Relaxed structures from a DFT study of the reaction O-H* + ZrCl4 → O-ZrCl3* + HCl (first ligand exchange) on hydroxylated α-Al2O3(0001), with 5.1 terminal OH and 5.1 bridging OH per nm²

They can include metastable forms, forms that only their symmetry keeps from distorting, and reference structures, such as a clean host or a free molecule. Many lattices were held, and may come from another functional. Learned potentials proposed many of the starting structures, and made any amorphous part.

A slab (56 Al, 4 Cl, 28 H, 98 O and 1 Zr atoms), relaxed in r2SCAN+rVV10 with the first 56 atoms held:
187
Lattice="12.5758 0 0 -6.2879 10.891 0 0 0 27.5" pbc="T T F"
H 12.078 0.426 6.001
H 7.579 1.984 6.002
H 3.086 3.545 6.004
H -1.402 5.098 6.001
H 6.686 6.653 6.001
H 2.189 8.203 6
H -2.3 9.76 6
O 7.993 1.37 6.608
O 3.509 2.935 6.608
O -0.982 4.489 6.608
O 7.103 6.042 6.608
O 2.608 7.594 6.608
O -1.886 9.149 6.608
O 6.199 10.703 6.608
H 1.772 1.181 8.071
H 9.855 2.739 8.071
H 5.36 4.297 8.069
H 0.868 5.855 8.068
H -3.622 7.409 8.068
H 4.464 8.963 8.068
H -0.028 10.52 8.068
Al 7.934 1.521 8.303
Al 3.443 3.078 8.302
Al -1.048 4.634 8.303
Al 7.036 6.189 8.303
Al 2.545 7.744 8.302
Al -1.947 9.3 8.302
Al 6.138 10.856 8.303
O 1.209 1.086 8.858
O 9.294 2.642 8.858
O 4.803 4.198 8.859
O 0.311 5.755 8.858
O -4.18 7.31 8.858
O 3.904 8.866 8.857
O -0.588 10.422 8.856
O 10.981 0.625 9.012
O 3.784 1.529 9.038
O 6.489 2.181 9.012
O -0.707 3.085 9.038
O 1.997 3.737 9.012
O 7.378 4.64 9.038
O -2.493 5.293 9.012
O 2.887 6.196 9.038
O 5.591 6.848 9.012
O -1.605 7.752 9.038
O 1.1 8.405 9.012
O 6.479 9.307 9.038
O -3.392 9.96 9.012
O 1.988 10.864 9.038
Al 5.336 1.127 9.858
Al 0.844 2.683 9.858
Al 8.929 4.239 9.858
Al 4.438 5.794 9.858
Al -0.054 7.351 9.858
Al -4.545 8.906 9.858
Al 3.54 10.462 9.858
Al 2.734 0.52 10.201
Al 10.813 2.078 10.198
Al 6.328 3.632 10.203
Al 1.831 5.188 10.196
Al -2.659 6.745 10.205
Al 5.427 8.298 10.201
Al 0.933 9.857 10.199
O 4.304 0.077 11.097
O 6.744 0.548 11.124
O 9.611 0.965 11.134
O -0.19 1.64 11.095
O 2.249 2.107 11.118
O 5.119 2.521 11.13
O 7.902 3.193 11.101
O 10.338 3.661 11.13
O 0.619 4.075 11.14
O 3.406 4.748 11.09
O 5.85 5.22 11.128
O 8.709 5.634 11.145
O -1.089 6.305 11.105
O 1.349 6.763 11.117
O 4.218 7.185 11.136
O 7.001 7.861 11.105
O -3.135 8.331 11.138
O -0.279 8.739 11.139
O 2.51 9.414 11.086
O 4.953 9.885 11.126
O -4.764 10.297 11.145
Al 12.559 0.012 11.945
Al 3.582 3.117 11.932
Al 2.67 7.781 11.935
Al 8.072 1.557 11.96
Al -0.92 4.671 11.96
Al 7.173 6.226 11.963
Al -1.806 9.343 11.969
Al 0.906 2.593 12.446
Al 3.607 10.368 12.449
Al 5.416 1.033 12.459
Al 8.996 4.139 12.468
Al 4.511 5.698 12.454
Al 0.001 7.25 12.46
Al -4.474 8.81 12.462
O 3.86 1.63 13.237
O 8.366 0.08 13.251
O 11.218 0.485 13.29
O 1.08 0.958 13.299
O 6.733 2.05 13.281
O 9.182 2.504 13.321
O -0.621 3.181 13.29
O 2.227 3.604 13.276
O 4.685 4.072 13.3
O 7.46 4.744 13.288
O -2.258 5.156 13.293
O 0.183 5.615 13.325
O 2.968 6.291 13.264
O 5.833 6.719 13.293
O 8.273 7.192 13.342
O -1.534 7.854 13.301
O 1.331 8.252 13.251
O 3.785 8.728 13.287
O 6.563 9.409 13.289
O -3.156 9.829 13.313
O -0.714 10.281 13.308
Al 2.661 0.533 14.181
Al 10.738 2.069 14.242
Al 1.758 5.185 14.216
Al 5.333 8.305 14.196
Al 0.874 9.837 14.203
Al 6.263 3.623 14.256
Al -2.733 6.741 14.251
Al 3.646 3.033 14.5
Al 2.739 7.681 14.519
Al 6.319 10.809 14.533
Al 8.152 1.465 14.555
Al -0.864 4.578 14.556
Al 7.233 6.139 14.564
Al -1.73 9.268 14.584
O 6.984 0.39 15.348
O 5.152 2.628 15.337
O 9.699 1.037 15.414
O 2.506 1.969 15.353
O -2.015 3.525 15.41
O 0.693 4.175 15.42
O 6.073 5.099 15.417
O 8.778 5.73 15.388
O 1.593 6.634 15.394
O 4.299 7.298 15.373
O -0.188 8.824 15.386
O 2.348 9.273 15.397
O 5.178 9.757 15.428
O -4.692 10.457 15.385
O -0.315 1.511 15.533
O 3.262 4.621 15.502
O -2.909 8.231 15.462
O 7.761 3.021 15.584
O -1.227 6.167 15.553
O 6.882 7.748 15.605
O -2.021 10.88 15.606
Al 1.058 2.596 16.025
Al 5.642 1.158 16.128
Al 9.09 4.164 16.12
Al 4.611 5.735 16.1
Al 0.145 7.279 16.119
Al -4.372 8.908 16.089
Al 3.678 10.347 16.126
H 2.749 4.522 16.322
H 6.225 7.701 16.319
H 1.917 9.204 16.278
H 11.774 1.317 16.364
H -1.726 6.029 16.381
H -2.578 10.803 16.403
H 7.297 2.699 16.454
O 6.508 1.803 17.513
O 2.969 9.873 17.631
O 1.254 2.351 17.757
O 9.134 4.396 17.807
O 4.459 5.644 17.794
O -0.009 7.098 17.804
O -4.545 9.315 17.801
H 6.057 2.36 18.154
H 4.01 6.298 18.329
Cl 11.697 0.392 18.397
H 0.938 2.998 18.401
H 9.389 3.736 18.45
Cl 3.859 0.628 18.522
H 0.05 7.79 18.459
H -4.387 8.664 18.498
H 3.137 10.255 18.49
Zr 1.487 0.414 19.036
Cl 1.385 2.072 20.726
Cl -4.829 9.633 20.726

A slab (56 Al, 4 Cl, 28 H, 98 O and 1 Zr atoms), relaxed in r2SCAN+rVV10 with the first 56 atoms held:
187
Lattice="12.5758 0 0 -6.2879 10.891 0 0 0 27.5" pbc="T T F"
H 12.078 0.426 6.001
H 7.579 1.984 6.002
H 3.086 3.545 6.004
H -1.402 5.098 6.001
H 6.686 6.653 6.001
H 2.189 8.203 6
H -2.3 9.76 6
O 7.993 1.37 6.608
O 3.509 2.935 6.608
O -0.982 4.489 6.608
O 7.103 6.042 6.608
O 2.608 7.594 6.608
O -1.886 9.149 6.608
O 6.199 10.703 6.608
H 1.772 1.181 8.071
H 9.855 2.739 8.071
H 5.36 4.297 8.069
H 0.868 5.855 8.068
H -3.622 7.409 8.068
H 4.464 8.963 8.068
H -0.028 10.52 8.068
Al 7.934 1.521 8.303
Al 3.443 3.078 8.302
Al -1.048 4.634 8.303
Al 7.036 6.189 8.303
Al 2.545 7.744 8.302
Al -1.947 9.3 8.302
Al 6.138 10.856 8.303
O 1.209 1.086 8.858
O 9.294 2.642 8.858
O 4.803 4.198 8.859
O 0.311 5.755 8.858
O -4.18 7.31 8.858
O 3.904 8.866 8.857
O -0.588 10.422 8.856
O 10.981 0.625 9.012
O 3.784 1.529 9.038
O 6.489 2.181 9.012
O -0.707 3.085 9.038
O 1.997 3.737 9.012
O 7.378 4.64 9.038
O -2.493 5.293 9.012
O 2.887 6.196 9.038
O 5.591 6.848 9.012
O -1.605 7.752 9.038
O 1.1 8.405 9.012
O 6.479 9.307 9.038
O -3.392 9.96 9.012
O 1.988 10.864 9.038
Al 5.336 1.127 9.858
Al 0.844 2.683 9.858
Al 8.929 4.239 9.858
Al 4.438 5.794 9.858
Al -0.054 7.351 9.858
Al -4.545 8.906 9.858
Al 3.54 10.462 9.858
Al 2.734 0.52 10.201
Al 10.812 2.078 10.199
Al 6.327 3.633 10.203
Al 1.831 5.189 10.196
Al -2.659 6.746 10.206
Al 5.426 8.297 10.203
Al 0.936 9.854 10.202
O 4.301 0.077 11.098
O 6.744 0.546 11.122
O 9.614 0.963 11.133
O -0.189 1.637 11.099
O 2.247 2.103 11.117
O 5.118 2.518 11.127
O 7.901 3.193 11.098
O 10.337 3.662 11.127
O 0.617 4.074 11.135
O 3.405 4.749 11.085
O 5.851 5.222 11.124
O 8.706 5.634 11.143
O -1.091 6.307 11.103
O 1.347 6.764 11.114
O 4.219 7.186 11.134
O 7 7.866 11.108
O -3.136 8.336 11.138
O -0.279 8.74 11.136
O 2.516 9.411 11.09
O 4.958 9.882 11.133
O -4.765 10.297 11.151
Al 3.581 3.121 11.928
Al 2.673 7.774 11.944
Al 12.559 0.01 11.951
Al 8.073 1.554 11.954
Al -0.918 4.674 11.955
Al 7.169 6.229 11.963
Al -1.805 9.344 11.964
Al 0.906 2.594 12.442
Al 5.415 1.037 12.458
Al 8.991 4.142 12.461
Al 4.511 5.704 12.458
Al 0.005 7.251 12.46
Al -4.478 8.809 12.464
Al 3.612 10.352 12.457
O 8.37 0.079 13.248
O 3.858 1.633 13.239
O 1.333 8.259 13.246
O 11.222 0.484 13.29
O 1.083 0.959 13.321
O 6.734 2.05 13.278
O 9.179 2.506 13.312
O -0.624 3.185 13.281
O 2.217 3.599 13.268
O 4.689 4.068 13.277
O 7.458 4.741 13.29
O -2.261 5.157 13.286
O 0.182 5.617 13.32
O 2.963 6.3 13.252
O 5.832 6.714 13.295
O 8.279 7.186 13.329
O -1.538 7.858 13.296
O 3.803 8.725 13.315
O 6.579 9.409 13.331
O -3.17 9.834 13.333
O -0.715 10.283 13.303
Al 2.673 0.546 14.191
Al 10.732 2.079 14.217
Al 1.767 5.193 14.227
Al -2.736 6.738 14.242
Al 0.878 9.833 14.199
Al 6.254 3.632 14.251
Al 5.346 8.281 14.273
Al 8.153 1.466 14.546
Al 3.645 3.058 14.491
Al -0.874 4.592 14.546
Al 2.748 7.675 14.531
Al 6.306 10.818 14.54
Al 7.225 6.132 14.559
Al -1.724 9.268 14.574
O 6.991 0.391 15.344
O 5.149 2.634 15.324
O 9.704 1.043 15.407
O 2.515 1.982 15.369
O -2.021 3.529 15.4
O 0.669 4.197 15.422
O 3.241 4.637 15.411
O 6.064 5.102 15.432
O 8.776 5.732 15.389
O 1.576 6.65 15.387
O 4.277 7.272 15.41
O -0.189 8.828 15.381
O 2.346 9.278 15.396
O -0.32 1.539 15.519
O -1.246 6.183 15.54
O 6.863 7.734 15.539
O -2.908 8.243 15.462
O 5.183 9.778 15.464
O -4.697 10.502 15.476
O 7.758 3.019 15.577
O -2.015 10.888 15.578
Al 1.059 2.63 15.985
Al -4.407 8.869 16.019
Al 5.647 1.166 16.101
Al 9.085 4.163 16.12
Al 0.134 7.279 16.118
Al 3.665 10.352 16.133
Al 4.611 5.725 16.187
H 11.687 1.41 16.307
H 2.857 4.547 16.312
H 1.91 9.2 16.274
H 7.296 2.708 16.44
H -1.745 6.052 16.368
H 6.41 7.506 16.424
H -2.545 10.781 16.387
O 6.449 1.792 17.528
O 2.938 9.892 17.632
O 1.211 2.3 17.744
O 3.919 5.128 17.665
O 9.117 4.333 17.812
O -0.127 7.091 17.789
O -4.739 9.203 17.773
H 5.975 2.408 18.094
H 7.239 8.422 18.164
H 0.624 2.819 18.311
Cl 6.074 7.091 18.26
Cl 11.529 0.619 18.415
H 9.271 3.633 18.444
Zr 1.374 0.215 18.475
Cl 3.75 0.617 18.458
H 4.152 5.515 18.509
H 0.338 7.531 18.498
H 3.163 10.166 18.516
Cl -4.989 10.852 20.774

A slab (56 Al, 4 Cl, 28 H, 98 O and 1 Zr atoms), relaxed in r2SCAN+rVV10 with the first 56 atoms held:
187
Lattice="12.5758 0 0 -6.2879 10.891 0 0 0 27.5" pbc="T T F"
H 12.078 0.426 6.001
H 7.579 1.984 6.002
H 3.086 3.545 6.004
H -1.402 5.098 6.001
H 6.686 6.653 6.001
H 2.189 8.203 6
H -2.3 9.76 6
O 7.993 1.37 6.608
O 3.509 2.935 6.608
O -0.982 4.489 6.608
O 7.103 6.042 6.608
O 2.608 7.594 6.608
O -1.886 9.149 6.608
O 6.199 10.703 6.608
H 1.772 1.181 8.071
H 9.855 2.739 8.071
H 5.36 4.297 8.069
H 0.868 5.855 8.068
H -3.622 7.409 8.068
H 4.464 8.963 8.068
H -0.028 10.52 8.068
Al 7.934 1.521 8.303
Al 3.443 3.078 8.302
Al -1.048 4.634 8.303
Al 7.036 6.189 8.303
Al 2.545 7.744 8.302
Al -1.947 9.3 8.302
Al 6.138 10.856 8.303
O 1.209 1.086 8.858
O 9.294 2.642 8.858
O 4.803 4.198 8.859
O 0.311 5.755 8.858
O -4.18 7.31 8.858
O 3.904 8.866 8.857
O -0.588 10.422 8.856
O 10.981 0.625 9.012
O 3.784 1.529 9.038
O 6.489 2.181 9.012
O -0.707 3.085 9.038
O 1.997 3.737 9.012
O 7.378 4.64 9.038
O -2.493 5.293 9.012
O 2.887 6.196 9.038
O 5.591 6.848 9.012
O -1.605 7.752 9.038
O 1.1 8.405 9.012
O 6.479 9.307 9.038
O -3.392 9.96 9.012
O 1.988 10.864 9.038
Al 5.336 1.127 9.858
Al 0.844 2.683 9.858
Al 8.929 4.239 9.858
Al 4.438 5.794 9.858
Al -0.054 7.351 9.858
Al -4.545 8.906 9.858
Al 3.54 10.462 9.858
Al 2.734 0.52 10.2
Al 10.812 2.078 10.199
Al 6.327 3.633 10.203
Al 1.83 5.19 10.196
Al -2.659 6.746 10.205
Al 5.426 8.297 10.203
Al 0.936 9.854 10.202
O 4.3 0.077 11.099
O 6.743 0.546 11.122
O 9.614 0.963 11.134
O -0.189 1.637 11.099
O 2.247 2.104 11.117
O 5.118 2.518 11.127
O 7.901 3.193 11.099
O 10.337 3.662 11.128
O 0.617 4.074 11.135
O 3.404 4.749 11.085
O 5.851 5.222 11.124
O 8.706 5.634 11.143
O -1.091 6.307 11.104
O 1.347 6.764 11.115
O 4.219 7.186 11.134
O 7 7.866 11.108
O -3.136 8.336 11.139
O -0.28 8.74 11.136
O 2.516 9.411 11.091
O 4.958 9.882 11.133
O -4.765 10.297 11.151
Al 3.581 3.121 11.928
Al 2.673 7.774 11.944
Al 12.559 0.01 11.95
Al 8.073 1.553 11.955
Al -0.918 4.674 11.955
Al 7.169 6.229 11.964
Al -1.805 9.343 11.965
Al 0.906 2.594 12.442
Al 5.415 1.037 12.458
Al 8.991 4.141 12.462
Al 4.511 5.704 12.458
Al 0.005 7.251 12.46
Al -4.478 8.809 12.463
Al 3.611 10.353 12.458
O 8.369 0.08 13.25
O 3.857 1.634 13.238
O 1.333 8.259 13.247
O 11.221 0.484 13.29
O 1.083 0.959 13.321
O 6.734 2.049 13.278
O 9.178 2.506 13.313
O -0.624 3.185 13.282
O 2.217 3.6 13.267
O 4.689 4.068 13.276
O 7.458 4.741 13.29
O -2.262 5.157 13.287
O 0.181 5.617 13.321
O 2.962 6.301 13.252
O 5.832 6.715 13.294
O 8.279 7.186 13.33
O -1.538 7.858 13.296
O 3.803 8.725 13.314
O 6.579 9.41 13.33
O -3.17 9.834 13.334
O -0.715 10.283 13.303
Al 2.674 0.547 14.19
Al 10.732 2.078 14.219
Al 1.766 5.193 14.228
Al -2.736 6.738 14.243
Al 0.878 9.834 14.201
Al 6.254 3.632 14.25
Al 5.346 8.282 14.271
Al 8.152 1.466 14.548
Al 3.644 3.059 14.49
Al -0.875 4.591 14.546
Al 2.747 7.676 14.53
Al 6.307 10.818 14.539
Al 7.225 6.133 14.56
Al -1.723 9.269 14.574
O 6.991 0.391 15.348
O 5.148 2.634 15.321
O 9.704 1.041 15.409
O 2.515 1.982 15.368
O -2.022 3.529 15.4
O 0.668 4.198 15.422
O 3.241 4.637 15.41
O 6.064 5.103 15.432
O 8.776 5.733 15.391
O 1.576 6.65 15.387
O 4.277 7.273 15.409
O -0.19 8.828 15.382
O 2.345 9.279 15.395
O -0.321 1.539 15.519
O -1.246 6.181 15.54
O 6.863 7.736 15.539
O -2.907 8.242 15.461
O 5.185 9.777 15.463
O -4.697 10.502 15.476
O 7.756 3.02 15.576
O -2.015 10.889 15.577
Al 1.058 2.63 15.983
Al -4.405 8.869 16.017
Al 5.646 1.169 16.101
Al 9.083 4.163 16.12
Al 0.133 7.279 16.118
Al 3.667 10.348 16.133
Al 4.61 5.726 16.186
H 11.684 1.41 16.305
H 2.86 4.546 16.313
H 1.916 9.187 16.274
H 7.289 2.713 16.439
H -1.745 6.049 16.368
H 6.405 7.513 16.422
H -2.544 10.782 16.387
O 6.444 1.81 17.524
O 2.951 9.878 17.633
O 1.211 2.301 17.742
O 3.92 5.127 17.663
O 9.121 4.326 17.813
O -0.128 7.091 17.789
O -4.727 9.202 17.771
H 5.963 2.435 18.076
H 7.247 8.428 18.164
H 0.62 2.816 18.309
Cl 6.058 7.112 18.262
Cl 11.536 0.616 18.416
H 9.263 3.614 18.436
Zr 1.383 0.216 18.47
Cl 3.757 0.624 18.456
H 4.141 5.524 18.506
H 0.322 7.547 18.497
H 3.257 10.05 18.52
Cl -4.975 10.842 20.769

A slab (56 Al, 4 Cl, 28 H, 98 O and 1 Zr atoms), relaxed in r2SCAN+rVV10 with the first 56 atoms held:
187
Lattice="12.5758 0 0 -6.2879 10.891 0 0 0 27.5" pbc="T T F"
H 12.078 0.426 6.001
H 7.579 1.984 6.002
H 3.086 3.545 6.004
H -1.402 5.098 6.001
H 6.686 6.653 6.001
H 2.189 8.203 6
H -2.3 9.76 6
O 7.993 1.37 6.608
O 3.509 2.935 6.608
O -0.982 4.489 6.608
O 7.103 6.042 6.608
O 2.608 7.594 6.608
O -1.886 9.149 6.608
O 6.199 10.703 6.608
H 1.772 1.181 8.071
H 9.855 2.739 8.071
H 5.36 4.297 8.069
H 0.868 5.855 8.068
H -3.622 7.409 8.068
H 4.464 8.963 8.068
H -0.028 10.52 8.068
Al 7.934 1.521 8.303
Al 3.443 3.078 8.302
Al -1.048 4.634 8.303
Al 7.036 6.189 8.303
Al 2.545 7.744 8.302
Al -1.947 9.3 8.302
Al 6.138 10.856 8.303
O 1.209 1.086 8.858
O 9.294 2.642 8.858
O 4.803 4.198 8.859
O 0.311 5.755 8.858
O -4.18 7.31 8.858
O 3.904 8.866 8.857
O -0.588 10.422 8.856
O 10.981 0.625 9.012
O 3.784 1.529 9.038
O 6.489 2.181 9.012
O -0.707 3.085 9.038
O 1.997 3.737 9.012
O 7.378 4.64 9.038
O -2.493 5.293 9.012
O 2.887 6.196 9.038
O 5.591 6.848 9.012
O -1.605 7.752 9.038
O 1.1 8.405 9.012
O 6.479 9.307 9.038
O -3.392 9.96 9.012
O 1.988 10.864 9.038
Al 5.336 1.127 9.858
Al 0.844 2.683 9.858
Al 8.929 4.239 9.858
Al 4.438 5.794 9.858
Al -0.054 7.351 9.858
Al -4.545 8.906 9.858
Al 3.54 10.462 9.858
Al 2.734 0.52 10.2
Al 10.812 2.078 10.198
Al 6.328 3.632 10.203
Al 1.831 5.189 10.196
Al -2.659 6.745 10.205
Al 5.427 8.297 10.203
Al 0.935 9.855 10.201
O 4.303 0.077 11.096
O 6.744 0.547 11.123
O 9.612 0.963 11.133
O -0.191 1.639 11.095
O 2.248 2.105 11.116
O 5.118 2.52 11.128
O 7.901 3.193 11.1
O 10.337 3.662 11.127
O 0.618 4.075 11.137
O 3.406 4.749 11.089
O 5.851 5.221 11.129
O 8.707 5.634 11.144
O -1.09 6.306 11.103
O 1.349 6.763 11.117
O 4.22 7.185 11.137
O 7 7.862 11.108
O -3.136 8.332 11.137
O -0.278 8.739 11.137
O 2.513 9.412 11.09
O 4.955 9.883 11.129
O -4.765 10.297 11.147
Al 12.558 0.011 11.945
Al 3.581 3.119 11.93
Al 2.673 7.777 11.942
Al 8.073 1.555 11.957
Al -0.92 4.673 11.956
Al 7.172 6.228 11.966
Al -1.806 9.342 11.965
Al 0.904 2.595 12.441
Al 5.416 1.033 12.458
Al 8.992 4.141 12.464
Al 4.514 5.7 12.459
Al 0.004 7.251 12.459
Al -4.477 8.809 12.463
Al 3.608 10.358 12.455
O 3.859 1.63 13.237
O 8.367 0.079 13.252
O 11.218 0.484 13.288
O 1.079 0.96 13.303
O 6.731 2.049 13.279
O 9.18 2.503 13.311
O -0.625 3.183 13.283
O 2.221 3.6 13.271
O 4.688 4.07 13.296
O 7.458 4.744 13.291
O -2.261 5.157 13.289
O 0.182 5.616 13.321
O 2.969 6.294 13.264
O 5.833 6.719 13.303
O 8.276 7.189 13.338
O -1.534 7.856 13.296
O 1.334 8.255 13.251
O 3.795 8.725 13.306
O 6.568 9.406 13.31
O -3.16 9.831 13.315
O -0.712 10.28 13.303
Al 2.664 0.535 14.176
Al 10.732 2.074 14.227
Al 1.758 5.187 14.22
Al -2.733 6.742 14.249
Al 5.342 8.296 14.246
Al 0.876 9.838 14.204
Al 6.265 3.624 14.262
Al 3.645 3.036 14.494
Al -0.875 4.585 14.548
Al 2.743 7.68 14.528
Al 6.311 10.812 14.531
Al 8.148 1.467 14.551
Al 7.236 6.138 14.564
Al -1.722 9.268 14.576
O 5.146 2.633 15.34
O 6.982 0.392 15.351
O 9.697 1.043 15.411
O 2.506 1.97 15.358
O -2.019 3.526 15.403
O 0.675 4.187 15.418
O 6.07 5.11 15.433
O 8.781 5.73 15.394
O 1.586 6.64 15.392
O 4.291 7.289 15.403
O -0.184 8.824 15.383
O 2.349 9.277 15.401
O 5.18 9.772 15.448
O -4.694 10.481 15.409
O -0.323 1.525 15.518
O 3.237 4.614 15.454
O -1.236 6.174 15.544
O -2.905 8.239 15.457
O 7.754 3.026 15.56
O 6.888 7.748 15.586
O -2.009 10.88 15.583
Al 1.053 2.613 15.991
Al 5.644 1.169 16.135
Al 9.081 4.156 16.116
Al 4.583 5.712 16.106
Al 0.139 7.276 16.119
Al -4.369 8.904 16.083
Al 3.671 10.355 16.133
H 11.724 1.361 16.329
H 2.803 4.538 16.327
H 1.911 9.204 16.278
H 7.297 2.692 16.447
H -1.738 6.045 16.37
H 6.393 7.55 16.409
H -2.549 10.782 16.386
O 6.556 1.85 17.489
O 2.959 9.89 17.638
O 1.222 2.313 17.742
O 4.089 5.358 17.711
O 9.108 4.314 17.811
O -0.096 7.085 17.793
O -4.558 9.328 17.792
H 6.107 2.447 18.095
H 0.594 2.782 18.307
Cl 11.627 0.533 18.425
Cl 3.867 0.833 18.413
H 9.296 3.605 18.424
H 4.13 5.966 18.447
Zr 1.506 0.202 18.529
H 0.161 7.691 18.486
H 7.321 8.022 18.508
H 3.153 10.248 18.501
Cl 6.593 6.916 18.627
Cl -4.807 10.814 20.841

A slab (56 Al, 4 Cl, 28 H, 98 O and 1 Zr atoms), relaxed in r2SCAN+rVV10 with the first 56 atoms held:
187
Lattice="12.5758 0 0 -6.2879 10.891 0 0 0 27.5" pbc="T T F"
H 12.078 0.426 6
H 7.579 1.984 6.002
H 3.086 3.545 6.004
H -1.402 5.098 6.001
H 6.686 6.653 6.001
H 2.189 8.203 6
H -2.3 9.76 6
O 7.993 1.371 6.608
O 3.509 2.935 6.607
O -0.982 4.489 6.608
O 7.103 6.043 6.608
O 2.608 7.594 6.608
O -1.886 9.149 6.608
O 6.199 10.703 6.608
H 1.772 1.181 8.071
H 9.855 2.739 8.071
H 5.36 4.297 8.069
H 0.868 5.855 8.068
H -3.622 7.409 8.069
H 4.464 8.963 8.069
H -0.028 10.52 8.068
Al 7.934 1.521 8.303
Al 3.443 3.078 8.303
Al -1.048 4.633 8.303
Al 7.036 6.189 8.303
Al 2.545 7.744 8.303
Al -1.947 9.3 8.302
Al 6.138 10.855 8.303
O 1.209 1.086 8.858
O 9.293 2.642 8.858
O 4.803 4.198 8.859
O 0.311 5.755 8.858
O -4.18 7.31 8.858
O 3.904 8.866 8.857
O -0.588 10.422 8.857
O 10.981 0.625 9.012
O 3.784 1.529 9.037
O 6.489 2.181 9.012
O -0.707 3.085 9.038
O 1.997 3.737 9.011
O 7.378 4.64 9.038
O -2.493 5.293 9.012
O 2.887 6.196 9.038
O 5.591 6.848 9.012
O -1.605 7.752 9.038
O 1.1 8.405 9.012
O 6.479 9.307 9.038
O -3.392 9.96 9.012
O 1.988 10.864 9.038
Al 5.336 1.127 9.858
Al 0.844 2.683 9.858
Al 8.929 4.239 9.858
Al 4.438 5.794 9.858
Al -0.054 7.351 9.858
Al -4.545 8.906 9.858
Al 3.539 10.462 9.858
Al 2.734 0.518 10.203
Al 10.815 2.077 10.204
Al 6.326 3.629 10.205
Al 1.831 5.187 10.195
Al -2.656 6.745 10.202
Al 5.421 8.302 10.195
Al 0.934 9.857 10.202
O 4.306 0.079 11.103
O 6.743 0.554 11.132
O 9.609 0.975 11.14
O -0.189 1.637 11.104
O 2.25 2.094 11.122
O 5.119 2.517 11.14
O 7.9 3.195 11.114
O 10.337 3.665 11.14
O 0.622 4.068 11.137
O 3.409 4.741 11.086
O 5.853 5.214 11.129
O -1.091 6.301 11.102
O 1.349 6.764 11.108
O 4.22 7.181 11.12
O 6.997 7.866 11.096
O -3.136 8.33 11.13
O -0.28 8.745 11.127
O 2.507 9.422 11.086
O 4.951 9.891 11.116
O -4.767 10.298 11.145
O 8.708 5.631 11.151
Al 3.575 3.11 11.937
Al 7.166 6.239 11.947
Al 2.676 7.783 11.937
Al 12.551 0.004 11.955
Al 8.072 1.555 11.973
Al -0.908 4.67 11.966
Al -1.801 9.342 11.957
Al 4.501 5.702 12.443
Al -4.477 8.82 12.448
Al 5.421 1.022 12.475
Al 0.903 2.579 12.457
Al 8.997 4.147 12.469
Al 0.019 7.251 12.45
Al 3.594 10.368 12.454
O 2.971 6.297 13.241
O 1.32 8.253 13.24
O 3.809 8.715 13.23
O 8.359 0.117 13.262
O 11.211 0.486 13.289
O 1.081 0.947 13.33
O 3.87 1.621 13.276
O 6.732 2.069 13.309
O -0.629 3.187 13.292
O 2.235 3.581 13.26
O 4.675 4.067 13.301
O 7.457 4.743 13.311
O -2.259 5.167 13.321
O 0.188 5.605 13.296
O 5.831 6.708 13.278
O 8.263 7.189 13.311
O -1.516 7.857 13.269
O 6.563 9.411 13.288
O -3.158 9.826 13.296
O -0.688 10.287 13.341
O 9.176 2.538 13.363
Al 2.656 0.513 14.218
Al 10.747 2.067 14.243
Al 6.221 3.645 14.21
Al 1.775 5.175 14.173
Al -2.729 6.763 14.187
Al 5.324 8.311 14.188
Al 0.933 9.832 14.309
Al 3.638 3.01 14.527
Al 7.201 6.147 14.542
Al 2.726 7.733 14.515
Al -1.714 9.255 14.546
Al 8.147 1.482 14.579
Al -0.811 4.604 14.577
Al 6.308 10.797 14.558
O 1.605 6.595 15.34
O 4.297 7.304 15.345
O 2.337 9.264 15.331
O 6.984 0.458 15.427
O 9.691 1.054 15.437
O 2.494 1.966 15.412
O 5.194 2.64 15.385
O -1.98 3.551 15.445
O 0.735 4.149 15.381
O 3.258 4.601 15.447
O 6.038 5.114 15.447
O 8.771 5.8 15.394
O -2.885 8.194 15.373
O 5.151 9.76 15.426
O -4.705 10.402 15.431
O -0.336 1.504 15.522
O 6.85 7.746 15.528
O -0.227 8.869 15.45
O -2.124 10.856 15.536
O -1.076 6.206 15.605
O 7.81 3.107 15.667
Al -4.346 8.816 16.018
Al 3.561 10.269 16.034
Al 5.526 1.081 16.109
Al 1.027 2.591 16.108
Al 9.158 4.259 16.077
Al 4.53 5.754 16.088
H 2.71 4.545 16.25
Al 0.325 7.408 16.181
H 11.68 1.375 16.306
H 6.277 7.636 16.305
H -2.669 10.781 16.336
H 7.155 3.04 16.383
H -1.639 6.114 16.391
O 3.712 5.809 17.638
H 2.237 7.087 17.662
O 1.507 7.758 17.652
H 1.994 8.635 17.679
O 3.206 9.947 17.713
O 5.363 1.183 17.806
O 0.734 2.412 17.781
O 9.369 4.754 17.771
O -4.226 8.531 17.757
Cl -1.319 7.348 18.312
H 5.804 0.59 18.414
H 9.812 4.169 18.401
H -4.56 9.15 18.419
H 1.234 2.77 18.512
H 4.165 5.797 18.482
Cl 6.646 6.072 18.525
H 3.646 10.272 18.497
Zr -3.633 6.674 18.977
Cl 9.568 5.139 20.69
Cl -4.01 8.292 20.689
